Computed values

formula  space group  method  result
Hf6RhGa2  P-62m  r²SCAN  mean net atomic charge of Hf from Bader analysis 0.92 e; mean net atomic charge of Rh from Bader analysis -2.35 e; mean net atomic charge of Ga from Bader analysis -1.59 e
Ir6In5B2  P-62m  r²SCAN  mean net atomic charge of Ir from Bader analysis -0.74 e; mean net atomic charge of In from Bader analysis 0.80 e; mean net atomic charge of B from Bader analysis 0.23 e
Ca2GeTe4  Pnma  r2SCAN+rVV10  mean net atomic charge of Ca from Bader analysis 1.47 e; mean net atomic charge of Ge from Bader analysis 0.51 e; mean net atomic charge of Te from Bader analysis -0.86 e
Ta2CrB6  P6/mmm  r²SCAN  mean net atomic charge of Ta from Bader analysis 1.55 e; mean net atomic charge of Cr from Bader analysis 1.10 e; mean net atomic charge of B from Bader analysis -0.70 e
whewellite (CaC2O4·H2O)  -  r2SCAN+rVV10  mean net atomic charge of Ca from Bader analysis 1.67 e; mean net atomic charge of H from Bader analysis 0.63 e; mean net atomic charge of C from Bader analysis 1.75 e; mean net atomic charge of O from Bader analysis -1.28 e
LaAu2(SO4)4  C2/m  r²SCAN  mean net atomic charge of La from Bader analysis 2.43 e; mean net atomic charge of Au from Bader analysis 1.18 e; mean net atomic charge of S from Bader analysis 4.07 e; mean net atomic charge of O from Bader analysis -1.32 e
Hf2ZrIr2CuAl3  Amm2  r²SCAN  mean net atomic charge of Hf from Bader analysis 1.68 e; mean net atomic charge of Zr from Bader analysis 1.64 e; mean net atomic charge of Ir from Bader analysis -3.06 e; mean net atomic charge of Cu from Bader analysis -2.64 e; mean net atomic charge of Al from Bader analysis 1.25 e
Ru2WGa  Fm-3m  r²SCAN  mean net atomic charge of Ru from Bader analysis -0.64 e; mean net atomic charge of W from Bader analysis 0.82 e; mean net atomic charge of Ga from Bader analysis 0.46 e
YPd7Cu5  Imm2  r²SCAN  mean net atomic charge of Y from Bader analysis 1.86 e; mean net atomic charge of Pd from Bader analysis -0.34 e; mean net atomic charge of Cu from Bader analysis 0.10 e
Ba2CuTaS5  Cmc21  r²SCAN  mean net atomic charge of Ba from Bader analysis 1.47 e; mean net atomic charge of Cu from Bader analysis 0.53 e; mean net atomic charge of Ta from Bader analysis 2.15 e; mean net atomic charge of S from Bader analysis -1.12 e
Sc5SeS5  C2/m  r²SCAN  mean net atomic charge of Sc from Bader analysis 1.72 e; mean net atomic charge of Se from Bader analysis -1.49 e; mean net atomic charge of S from Bader analysis -1.42 e
Ti3Ga2Al  C2/c  r²SCAN  mean net atomic charge of Ti from Bader analysis 0.95 e; mean net atomic charge of Ga from Bader analysis -1.14 e; mean net atomic charge of Al from Bader analysis -0.58 e
Hf3N2  P-3m1  r²SCAN  mean net atomic charge of Hf from Bader analysis 1.31 e; mean net atomic charge of N from Bader analysis -1.96 e
Mg2TaAl5  I4/mmm  r²SCAN  mean net atomic charge of Mg from Bader analysis 1.48 e; mean net atomic charge of Ta from Bader analysis -0.90 e; mean net atomic charge of Al from Bader analysis -0.41 e
Mo2CrFe3  R-3m  r²SCAN  mean net atomic charge of Mo from Bader analysis 0.25 e; mean net atomic charge of Cr from Bader analysis 0.28 e; mean net atomic charge of Fe from Bader analysis -0.26 e
La2ZnIn2  C2/m  r²SCAN  mean net atomic charge of La from Bader analysis 1.29 e; mean net atomic charge of Zn from Bader analysis -0.54 e; mean net atomic charge of In from Bader analysis -1.02 e